Calculated properties

NiSbAs [Pmn2_1, No. 31]
functional: r²SCAN
modulus of rigidity: 54.0 GPa
E-modulus: 139 GPa
Poisson's ratio ν: 0.29
mass per unit volume: 7.60 g/cm3
inverse volume compressibility: 108 GPa
universal anisotropy: 1.1